Computed values

compound  space group  functional  absorption cross section per particle volume (C_abs/V) for a small sphere immersed in water, 400 to 700 nm [μm²/μm³]  absorption cross section per particle volume (C_abs/V) for a small sphere immersed in water, 700 to 1350 nm [μm²/μm³]
CaTiRh  P4/nmm  r2SCAN  17  5.5
Pt₆AgSb  Fm3̄m  r2SCAN  12  3.7
LaNiP  I4₁md  r2SCAN  17  5.0
Sr2MgPd4Ge3  P-4m2  r2SCAN  33  6.2